Calculated properties

The (Oᵢ–Hᵢ) defect complex in monoclinic HfO₂ (P2₁/c) (C1 geometry, q = -1) was studied in r2SCAN, where its d(H–O) at the defect equals 0.964 Å, its H···O distance from the defect H atom to the nearest acceptor it points toward equals 1.945 Å and its total magnetic moment (spin contribution) equals 0 μB.